Simulation summary

* α-cristobalite SiO2(101) with 4.9 single silanols per nm², O atom (in C4H10AlO3; bonded to H and O; donating an H bond to O) of the adsorbed product of the step O-AlEt2* + O3 → O-AlEt(CH2CH2-OOOH)* (earlier: AlEt3 monomer binds at O-H and loses Et as C2H6), coverage 0.61 per nm²: PBEsol ΔSCF on r2SCAN+rVV10 geometries (remark: its lab check passed, but had no case like this; the product may have lower forms; less sure, as electrons probably drifted into a level that the hole pulls down) binding energy E_b of the oxygen 1s level with respect to the vacuum level of the surface without adsorbates (calibrated to one measured line) 538.87 eV, O 1s chemical shift referenced to the substrate's own O 1s line 0.93 eV
* amorphous HfO2 with 6.7 F per nm², O atom (in CHO2; bonded to C, and to Hf of the surface; one of 2 alike) of reacted HCOOH (split into CHO2 (on Hf) and H (on O)), coverage 0.84 per nm²: HSE06 ΔSCF on r2SCAN+rVV10 geometries (remark: its lab check passed, but had no case like this; one small patch, and a learned potential made the glass; the surface is metastable, as it has a lower form; other products may be lower) binding energy E_b of the oxygen 1s level with respect to the vacuum level of the surface without adsorbates (calibrated to one measured line) 537.43 eV, O 1s chemical shift referenced to the substrate's own O 1s line 1.81 eV